Calculations on CaAuBi (F-43m) with r2SCAN+rVV10 yield a density of 9.15 g/cm³, an energy above competing phases of -109 meV/atom, a cohesive energy of 3.65 eV/atom and a states at Fermi level of 0.09 per eV per atom.
In the lab, Cr3Ge (Pm-3n) shows a density of 7.68 g/cm³ (cubic). Calculations on A15 Cr3Ge with GGA-PBEsol yield a density of 8.18 g/cm³ and a states at Fermi level of 0.75 per eV per atom.
Calculations on Ni3Sb2Se2 (#164) with r²SCAN yield a density of 7.50 g/cm³, an energy above competing phases of 30 meV/atom, a cohesive energy of 3.72 eV/atom and a states at Fermi level of 0.29 per eV per atom.
With r²SCAN, we obtain for CsTaNbS4 (#6) a density of 5.13 g/cm³, an energy above competing phases of -14 meV/atom, a cohesive energy of 5.29 eV/atom and a states at Fermi level of 0.35 per eV per atom.
Calculations on Hf2Te (#12) with r2SCAN+rVV10 yield a density of 11.32 g/cm³, an energy above competing phases of 11 meV/atom, a cohesive energy of 5.87 eV/atom and a states at Fermi level of 0.61 per eV per atom.
Calculations on DyGa2Te2 (#164) with r²SCAN yield a density of 5.97 g/cm³, an energy above competing phases of 105 meV/atom and a states at Fermi level of 0.30 per eV per atom.
Calculations on Au2InGa2Sn (R3m) with r2SCAN+rVV10 yield a density of 9.90 g/cm³, an energy above competing phases of 31 meV/atom, a cohesive energy of 3.48 eV/atom and a states at Fermi level of 0.33 per eV per atom.
Calculations on CaLaTa2N4 (#10) with GGA-PBE yield a density of 9.58 g/cm³, an energy above competing phases of 87 meV/atom, a cohesive energy of 6.63 eV/atom and a states at Fermi level of 0.34 per eV per atom.
With r²SCAN, we obtain for V7W3Si6 (#189) a density of 8.42 g/cm³, an energy above competing phases of 14 meV/atom, a cohesive energy of 5.79 eV/atom and a states at Fermi level of 0.52 per eV per atom.
Calculations on Ba2NiSi3 (#189) with r²SCAN yield a density of 4.73 g/cm³, an energy above competing phases of 3 meV/atom, a cohesive energy of 4.34 eV/atom and a states at Fermi level of 0.43 per eV per atom.
In experiments on Cs2Te (Pnma), the density is 4.3 g/cm³ (pycnometric). Calculations on cesium telluride (Cs2Te) (#62) with r2SCAN+rVV10 yield a density of 4.49 g/cm³, an energy above competing phases of -163 meV/atom and a cohesive energy of 2.61 eV/atom.
With r²SCAN, we obtain for NaBaPtSb (#216) a density of 8.04 g/cm³, a cohesive energy of 3.42 eV/atom and a states at Fermi level of 0.01 per eV per atom.
With r²SCAN, we obtain for layered lithium chromium oxide (#166) a density of 4.36 g/cm³ and a cohesive energy of 5.12 eV/atom.
Calculations on ThTeS (#189) with r2SCAN+rVV10 yield a density of 8.29 g/cm³, an energy above competing phases of 72 meV/atom and a cohesive energy of 5.88 eV/atom.
Calculations on Pb2BiF7 (#44) with GGA-PBEsol yield a density of 8.22 g/cm³.
Measurements on Mg(NH2)2 (I41/acd) find a density of 1.39 g/cm³ (298 K). Calculations on Mg(NH2)2 (#122) with r2SCAN+rVV10 yield a density of 1.37 g/cm³, an energy above competing phases of 17 meV/atom and a cohesive energy of 3.56 eV/atom.
With r²SCAN, we obtain for tin(IV) pyrophosphate (SnP2O7) (#176) a density of 3.51 g/cm³, an energy above competing phases of -91 meV/atom and a cohesive energy of 5.22 eV/atom.
Calculations on YTaC2 (#62) with r²SCAN yield a density of 8.79 g/cm³, an energy above competing phases of 33 meV/atom, a cohesive energy of 7.43 eV/atom and a states at Fermi level of 0.24 per eV per atom.
Experiment gives RuSi (Pm-3m) a density of 8.5 g/cm³ (β, B2). With r2SCAN+rVV10, we obtain for B2 ruthenium monosilicide a density of 8.72 g/cm³, an energy above competing phases of -74 meV/atom, a cohesive energy of 6.42 eV/atom and a states at Fermi level of 0.12 per eV per atom.
With r2SCAN+rVV10, we obtain for Pd3PaSe4 (#131) a density of 8.54 g/cm³, an energy above competing phases of 41 meV/atom, a cohesive energy of 4.66 eV/atom and a states at Fermi level of 0.45 per eV per atom.
With r²SCAN, we obtain for TaON (P21) a density of 10.74 g/cm³, an energy above competing phases of 102 meV/atom and a cohesive energy of 7.27 eV/atom.
Calculations on BaSrScAlPo5 (#36) with r2SCAN+rVV10 yield a density of 6.97 g/cm³ and an energy above competing phases of 20 meV/atom.
With r²SCAN, we obtain for KZr2S2 (R-3m) (no spin) a density of 4.10 g/cm³, a cohesive energy of 4.98 eV/atom and a states at Fermi level of 0.756 per eV per atom.
Calculations on Tb2W2C3 (#12) with r²SCAN yield a density of 11.51 g/cm³, an energy above competing phases of -26 meV/atom and a states at Fermi level of 0.22 per eV per atom.
With r²SCAN, we obtain for Zr6Au2O (#225) a density of 9.24 g/cm³, an energy above competing phases of 140 meV/atom, a cohesive energy of 5.70 eV/atom and a states at Fermi level of 0.84 per eV per atom.
With GGA-PBE, we obtain for NaCl-type lutetium monosulfide a density of 8.81 g/cm³, an energy above competing phases of -99 meV/atom, a cohesive energy of 5.43 eV/atom and a states at Fermi level of 0.43 per eV per atom.
Calculations on YHfSi (I4/mmm) with r²SCAN yield a density of 7.31 g/cm³, an energy above competing phases of 90 meV/atom, a cohesive energy of 5.70 eV/atom and a states at Fermi level of 0.81 per eV per atom.
With r²SCAN, we obtain for KNiIn4 (#63) a density of 6.40 g/cm³, an energy above competing phases of 93 meV/atom, a cohesive energy of 2.67 eV/atom and a states at Fermi level of 0.42 per eV per atom.
Calculations on TbRuSi (#129) with r²SCAN yield a density of 8.29 g/cm³, an energy above competing phases of -26 meV/atom and a states at Fermi level of 0.61 per eV per atom.
Calculations on KTi2As2H (#123) with r2SCAN+rVV10 yield a density of 4.04 g/cm³, a cohesive energy of 3.96 eV/atom and a states at Fermi level of 0.524 per eV per atom.
In experiments on InN (P63mc), the density is 6.88 g/cm³ and the cohesive energy is 3.86 eV per atom (heats of formation). Calculations on wurtzite InN (P63mc) with r2SCAN+rVV10 yield a density of 6.92 g/cm³, an energy above competing phases of -127 meV/atom and a cohesive energy of 3.87 eV/atom.
As measured, KOH (P21/m) has a density of 2.06 g/cm³ (298 K). With r2SCAN+rVV10, we obtain for potassium hydroxide (KOH) (#36) a density of 2.35 g/cm³.